Simulation summary

formula, space group, method, mean atomic volume [Å³ per atom]
monoclinic Li2YScTe4, P2/m, SevenNet-0 (machine-learned potential), 27.6